Within PBEsol ΔSCF on r2SCAN+rVV10 geometries, an F atom (bonded to N; one of 3 alike) of intact adsorbed NF3 on fluorinated monoclinic HfO2(001), with 7.6 bridging F per nm² (coverage 0.95 per nm²) (remark: its lab check passed, but had no case like this; one of several forms of this termination; the surface is metastable, as it has a lower form; at best metastable, as a reacted form is lower; less sure, as electrons probably drifted into a level that the hole pulls down) is found to have a F 1s binding energy (referenced to the vacuum level of the adsorbate-free surface, calibrated to one measured line) of 694.15 eV. An F atom (bonded to 3 Mg of the surface) of reacted WF6 (split into F5OW (with O from the slab, with no bond to the surface) and F (on Mg)) on hydroxylated (111)-oriented MgO slab with 13.1 bridged OH groups per nm² (adsorption density 1.09 nm⁻²) was studied in r2SCAN ΔSCF on r2SCAN+rVV10 geometries (remark: its lab check passed, but had no case like this; other products may be lower), where its F 1s binding energy (referenced to the vacuum level of the adsorbate-free surface, calibrated to one measured line) equals 687.59 eV. Within r2SCAN ΔSCF on HSE06 geometries, an added F atom (bonded to 2 Hf at 2.08 to 2.10 Å with an angle of 153°; 0.9 Å into the monoclinic HfO2 from the interface) at an O vacancy with added 2 F (charge 0; 0.1 Å into the amorphous SiO2 from the interface) in a stack of layer of (001)-oriented m-HfO2 with an amorphous SiO2 underlayer (remark: atoms' shifts narrowly missed their lab check; one small model of the interface; atoms move off their sites) is found to have a core-level F 1s binding energy (from the valence band maximum of monoclinic HfO2, calibrated to one measured line) of 683.14 eV. Within PBEsol ΔSCF on r2SCAN+rVV10 geometries, an F atom (bonded to In of the surface) of the adsorbed product of the step WF6 → WF5* + F* on bare InP(110) (coverage 0.68 per nm²) (remark: its lab check passed, but had no case like this; the product may have lower forms) is found to have a F 1s binding energy (referenced to the vacuum level of the adsorbate-free surface, calibrated to one measured line) of 687.47 eV. An F atom (bonded to C, and to Al of the surface; F-C 1.43 Å, F-surface Al 1.97 Å) of intact adsorbed hexafluoroacetylacetone (enol) on AlN(10-10) (clean surface) (adsorption density 1.08 nm⁻²) was studied in r2SCAN ΔSCF on r2SCAN+rVV10 geometries (remark: its lab check passed, but had no case like this; at best metastable, as a reacted form is lower), where its F 1s binding energy (referenced to the vacuum level of the adsorbate-free surface, calibrated to one measured line) equals 693.97 eV. Within PBEsol ΔSCF on r2SCAN+rVV10 geometries, an F atom (bonded to C of the surface) of reacted F2 (split into CH3F (with CH3 from the slab, with no bond to the surface) and F (on Si)) on silicon (111) surface with one CH3 bonded to every outermost atom (adsorption density 0.87 nm⁻²) (remark: other products may be lower) is found to have a F 1s binding energy (referenced to the vacuum level of the adsorbate-free surface, calibrated to one measured line) of 691.24 eV. An F atom (in a molecule with no bond to the surface; bonded to C; F-C 1.31 Å; one of 4 alike) of intact adsorbed hexafluorobutadiene on amorphous Al2O3 with 7.2 OH per nm² (coverage 0.90 per nm²) was studied in HSE06 ΔSCF on r2SCAN+rVV10 geometries (remark: its lab check passed, but had no case like this; one small patch, and a learned potential made the glass; the surface is metastable, as it has a lower form), where its F 1s binding energy (referenced to the vacuum level of the adsorbate-free surface, calibrated to one measured line) equals 693.51 eV. An F atom (bonded to C; F-C 1.34 Å; one of 2 alike) of intact adsorbed hexafluorobutadiene on bare Ge(100) in the p(2×2) buckled-dimer reconstruction (adsorption density 0.78 nm⁻²) was studied in HSE06 ΔSCF on r2SCAN+rVV10 geometries (remark: its lab check passed, but had no case like this), where its F 1s binding energy (referenced to the vacuum level of the adsorbate-free surface, calibrated to one measured line) equals 691.95 eV. Within PBEsol ΔSCF on r2SCAN+rVV10 geometries, an F atom (bonded to S; F-S 1.65 Å; one of 2 alike) of intact adsorbed SF4 on Ir(111), with a quarter layer of O in fcc hollows (2×2) (coverage 0.98 per nm²) (remark: its lab check passed, but had no case like this; at best metastable, as a reacted form is lower) is found to have a binding energy of the F 1s photoemission line (zero at the Fermi level, calibrated using one measured line) of 684.79 eV. An added F atom (bonded to 2 Si at 1.67 to 2.03 Å with an angle of 146°; 0.3 Å into the amorphous Si4O5N2 from the interface) at an O vacancy with added F (charge +1; 0.3 Å into the amorphous Si4O5N2 from the interface) in a stack of Si4O5N2 on Si(001) was studied in HSE06 ΔSCF (remark: atoms' shifts narrowly missed their lab check; one small model of the interface), where its Si-VBM-referenced F 1s binding energy Eb with single-line calibration to experiment equals 687.43 eV. Within LAK ΔSCF on r2SCAN geometries, an added F atom (bonded to 5 Ti at 2.05 to 2.09 Å; 2.1 Å into the electrode from the electrode's outer plane) at F on C's site (2.1 Å into the electrode from the electrode's outer plane) in a stack of m-phase HfO2(001) contacted on both sides by Ti3AlC(001) (remark: atoms' shifts narrowly missed their lab check; one small model of the interface; includes a wider rearrangement of the stack; the stack's own moments are left out) is found to have a F 1s CEBE (zero at EF, scale calibrated to one measured line) of 687.76 eV. Within r2SCAN ΔSCF on r2SCAN+rVV10 geometries, an F atom (bonded to Ta) of intact adsorbed TaF5 on pristine molybdenum (110) substrate (adsorption density 0.89 nm⁻²) (remark: its lab check passed, but had no case like this; partly dissociated, with a bond stretched by over 18%) is found to have a binding energy of the F 1s photoemission line (zero at the Fermi level, calibrated using one measured line) of 684.62 eV. An F atom (bonded to Si of the surface; F-surface Si 1.61 Å) of reacted F2 (split into 2 × F (on Si)) on (100)-oriented Si0.5Ge0.5 in the 2×1 dimer reconstruction with one chemisorbed Cl at every dimer atom (adsorption density 0.82 nm⁻²) was studied in r2SCAN ΔSCF on r2SCAN+rVV10 geometries (remark: one random arrangement of the alloy; other products may be lower), where its F 1s binding energy (referenced to the vacuum level of the adsorbate-free surface, calibrated to one measured line) equals 691.19 eV. Within RPBE ΔSCF on r2SCAN+rVV10 geometries, an F atom (in F5W; bonded to W, and to Ru of the surface; one of 2 alike) of the adsorbed product of the step WF6 → WF5* + F* on Ru(0001), with a quarter layer of O in hcp hollows (2×2) (coverage 0.99 per nm²) (remark: its lab check passed, but had no case like this; the product may have lower forms) is found to have a binding energy of the F 1s photoemission line (zero at the Fermi level, calibrated using one measured line) of 684.60 eV. Within r2SCAN ΔSCF on HSE06 geometries, an added F atom (bonded to 1 Hf at 1.92 Å; 0.7 Å into the amorphous SiO2 from the interface) at an O vacancy with added 2 F (charge 0; at the interface) in a stack of orthorhombic Hf0.5Zr0.5O2(100) on amorphous SiO2 (remark: atoms' shifts narrowly missed their lab check; one small model of the interface; the alloy is an ordered stand-in) is found to have a core-level F 1s binding energy (from the valence band maximum of orthorhombic Hf0.5Zr0.5O2, calibrated to one measured line) of 681.30 eV. Within r2SCAN ΔSCF on r2SCAN+rVV10 geometries, an F atom (bonded to S; one of 5 alike) of intact adsorbed SF6 on surface-hydroxylated m-ZrO2(-111) (4.5 OH_br/nm²) (adsorption density 0.75 nm⁻²) (remark: its lab check passed, but had no case like this; less sure, as electrons probably drifted into a level that the hole pulls down) is found to have a F 1s binding energy (referenced to the vacuum level of the adsorbate-free surface, calibrated to one measured line) of 693.72 eV.